Computed values

## zinc-blende beryllium sulphide (#216)
PBE results
density ρ: 2.35 g/cm3
decomposition energy (negative if stable): -1071 meV atom⁻¹
cohesive energy per atom: 4.47 eV atom⁻¹
measured: density 2.36 g/cm³ (cubic, 298 K), cohesive energy 200.8 kcal/mol (zincblende)

## CsFeNbO4 (#82)
r²SCAN+rVV10 results
cell volume per atom: 20.8 Å³/atom